Simulation summary

Crystal	Symmetry	System	Functional	Result
K2CN2	C2/m	-	DFT (PBEsol)	calculated electronic band gap 3.38 eV
Sr2Ir3Au	R-3m	-	DFT-LDA	electronic DOS in a window of about ±0.2 eV centered on the Fermi energy 0.934 states/eV per atom
KGeO3	P4mm	-	HSE06 hybrid DFT	formation energy -1.18 eV/atom
HgMg3Te2Se2	Amm2	-	DFT-LDA	formation energy -0.80 eV/atom
NaCdBi	F-43m	-	SOGGA	atomic volume 28.9 A^3/atom
Sn3Si7	I-4m2	ε_biax = -0.5% in the (001) plane	GFN1-xTB (tight binding)	strain energy 0.460 meV per atom; direction-averaged in-plane stress σ_ip (positive for tension) -0.466 GPa
MgCrF6	R-3	-	vdW-DF-cx	net spin moment 0.25 μ_B/atom
IrCuPt4	I422	-	DFT (PBEsol)	electronic DOS in a window of about ±0.2 eV centered on the Fermi energy 1.172 states/eV per atom; isotropically averaged Drude plasma energy 3.499 eV; in-plane Drude plasma frequency 2.762 eV; intraband plasma energy for polarisation parallel to the c axis 4.634 eV; (ρλ)_avg over directions 12.36 10⁻¹⁶ Ω m²; basal-plane ρλ 18.44 10⁻¹⁶ Ω m²
Sn2GeSi	R3m	ε_biax = -1.5% in the (0001) plane	DFT (PBEsol)	atomic volume 27.0 A^3/atom
AlBN2	P-4m2	ε_biax = -1% in the (001) plane	r2SCAN meta-GGA	atomic volume 7.9 A^3/atom
Mg2Cd2SSe3	P3m1	ε_biax = +1% in the (11-20) plane	r2SCAN meta-GGA	a 4.258 Å; unit-cell parameter c 13.86 Å; ρ 4.182 g/cm^3; average nearest-neighbour interatomic distance 2.565 Å; smallest first-neighbour distance of cadmium 2.575 Å; longest center-to-vertex distance in the Cd coordination polyhedron 2.670 Å
NiAuAgIn2	P3m1	-	optB88-vdW	electronic DOS in a window of about ±0.2 eV centered on the Fermi energy 0.472 states/eV per atom
BaPtAuIn	R3m	-	r2SCAN meta-GGA	ρ 10.01 g/cm^3; average nearest-neighbour interatomic distance 2.901 Å; a 4.707 Å; unit-cell parameter c 16.71 Å; mean distance d_avg of the 14 nearest atoms from the Ba site 3.653 Å
BiGaO2S	P4mm	-	r2SCAN+D3(BJ)	direction-averaged hole mass m_h (harmonic mean) 0.703 m_e
CaSeO4	Pmn2_1	-	DFT (PBEsol)	static dielectric constant 7.5
LaPt2Zn3	P6/mmm	-	DFT (PBEsol)	B_0 128 GPa